DFT results

| Crystal | Theory | Unscreened intraband plasma energy [eV] | Minimum Drude plasma frequency over polarization directions [eV] | Energy of the lowest plasmon mode [eV] | Quasi-static Q_LSPR (−ε1/ε2) at 633 nm | Total solar absorptance of an opaque surface [%] | Luminous transmittance of a 10 nm thick film [%] |
|---|---|---|---|---|---|---|---|
| stage-2 lithiated graphite (LiC₁₂) | r2SCAN+rVV10 | 4.87 | 2.35 | 6.59 | 0.23 | 51 | 79 |